α-Al2O3 (R-3c, No. 167), Ga_Al–Ga_Al center, charge -1, spin 1/2, about C1 symmetry, nucleus: O with 3 Al at 1.81 to 1.92 Å and 1 Ga at 1.98 Å, 1.98 Å from the atom with the most spin by HSE06 (remark: this charge is never the stable one) => isotropic ¹⁷O hyperfine coupling a -160 MHz, axial ¹⁷O hyperfine coupling b (A∥ = a + 2b) -15.1 MHz, quadrupole coupling eQVzz/h of ¹⁷O 1.93 MHz, field-gradient asymmetry η 0.66, net spin on the atom (in its Voronoi cell) 0.100 electrons, net s spin on the atom (in its PAW sphere) 0.017 electrons
polar orthorhombic HfO2 (Pca2_1, No. 29), Ti_Hf, charge +1, spin 1/2, about C1 symmetry, nucleus: O with 3 Hf at 2.02 to 2.19 Å, 5.06 Å from the atom with the most spin by HSE06 (remark: a lower, rearranged state exists; the electron may be partly the host's own) => isotropic ¹⁷O hyperfine coupling a -2.54 MHz, axial ¹⁷O hyperfine coupling b (A∥ = a + 2b) -2.71 MHz, quadrupole coupling eQVzz/h of ¹⁷O 1.86 MHz, field-gradient asymmetry η 0.39, net spin on the atom (in its Voronoi cell) 0.015 electrons, net p spin on the atom (in its PAW sphere) 0.013 electrons